Compound & System & Method & Remark & C_Q (e²qQ/h) of ¹⁷O [MHz] \\
\hline
non-crystalline In–Ga–Zn oxide with [In]:[Ga]:[Zn] = 1:1:4 & O atom (bonded to 4 Zn at 1.93 to 2.13 Å), defect-free, quenched sample 2 & r²SCAN with semicore states & such values missed their lab check; a learned potential made the glass & -2.11 \\